A neutral Ca vacancy (site 2 of 2) in Ca2IrSi (R3m) (28-atom cell, from the pure elements) was studied in DFT (PBEsol), where its E_form equals 2.43 eV. Within SevenNet-0 (machine-learned potential), the neutral nitrogen self-interstitial in Cr3NbTi2N6 (P3m1, trigonal) (pure-element reservoirs, 48-atom supercell) is found to have an E_form of 2.36 eV. A neutral vacant yttrium site in Y3CuSiSe7 (P6_3, hexagonal) (pure-element reservoirs, 24-atom supercell) was studied in DFT (PBEsol), where its E_form equals 7.03 eV. A neutral Ba vacancy in BaFeRhP2 (I-4m2) (25-atom cell, from the pure elements) was studied in r2SCAN meta-GGA, where its E_form equals 2.64 eV. A neutral W vacancy in W2TiMoTe8 (P1) (24-atom cell, from the pure elements) was studied in PET-OMAD-S (machine-learned potential) (remark: doubtful: it includes the strain energy of another functional's geometry), where its E_form equals 2.24 eV. The neutral aluminum self-interstitial in In2AlTe4 (I-42m, tetragonal) (pure-element reservoirs, 28-atom supercell) was studied in PET-OMat-S (machine-learned potential), where its E_form equals 1.21 eV. The neutral selenium self-interstitial in 2H-VSe2 (P6_3/mmc, hexagonal) (24-atom cell, V-rich growth conditions) was studied in rVV10, where its E_form equals 3.37 eV. Within rSCAN, neutral aluminum on the platinum site (next to 2 Al, 1 Ge, 4 Pt and 4 Sc) in Sc2Pt4AlGe (Amm2, orthorhombic) (pure-element reservoirs, 24-atom supercell) (remark: doubtful: it includes the strain energy of another functional's geometry) is found to have an E_form of 1.04 eV.